We ran optB88-vdW on Mo1 Ta2 in #123 and found that its mean atomic volume is 17.3 Å^3/atom. We ran MACE-MPA-0 (machine-learned potential) on Bi2 O7 Sr2 in #74 (under biaxial strain of +0.5% in the (010) plane) and found that its mean atomic volume is 15.9 Å^3/atom. We ran PBEsol on O1 Ti3 in #167 (remark: without LO-TO splitting) and found that its highest phonon wavenumber at q = 0 (without LO–TO splitting) is 556 cm^-1. We ran r2SCAN on Ge2 Hf2 Nb1 Ta1 in #71 and found that its longest Ta bond length in the first coordination shell is 2.773 Å. We ran r2SCAN on Ag6BiSb in Pmm2 and found that its mean density of states in a window of roughly ±0.4 eV centred on EF is 0.249 states/eV per atom, its maximum zone-centre vibrational frequency of the computational cell is 133.3 cm^-1 and its excess enthalpy over a mechanical mixture of Pmmn Ag₃Sb and Pmmn Ag₃Bi is 5.313 meV/atom. When Nb1 Rh1 in #11 is calculated with r2SCAN, the ΔHf is -0.46 eV atom⁻¹. When MgCd3O4 in P-43m is calculated with r2SCAN, the ΔHf is -1.57 eV atom⁻¹. We ran r2SCAN on Ca1 Mg1 Pd6 in #123 and found that its unit cell dimension a is 4.022 Å, its lattice constant c is 7.984 Å, its density is 9.040 g/cm3 and its ⟨dNN⟩ is 2.779 Å.